Computed values

Task: estimate the r2SCAN meta-GGA result for intermetallic Sc₄OsPt₃ (P4/mmm).
Answer: bulk modulus 157 GPa

Q: What does a photodiode's simulation (drift-diffusion, with HSE06's gap and AMSET on r²SCAN's bands) give for Sc₂TeO₆ (P321) (wavelength: 248, thickness: 2000, diameter: 50, bias: 3, gap: HSE06, bands: semilocal) (remark: for evenly absorbed light, since the calculation absorbs none)?
A: The bandwidth (BW) as a photodiode is 0.32 GHz and the J_sat is 102.8 A/cm².

Task: estimate the r2SCAN meta-GGA result for Y₂Mo₂Si₂C (C2/m).
Answer: ρ 5.91 g cm⁻³, energy relative to the most stable decomposition products -50 meV per atom, energy of cohesion 5.87 eV/atom and DOS at E_F 0.24 per eV per atom

Q: What does r2SCAN meta-GGA give for titanium indium antimonide (Ti₅InSb₂) (I4/mcm)?
A: The percentage of the positive CTE contribution offset by negative-Grüneisen modes at 300 K (r2SCAN) is 0.00 % and the r2SCAN full-QHA average linear CTE at 300 K is 10.7 10⁻⁶/K.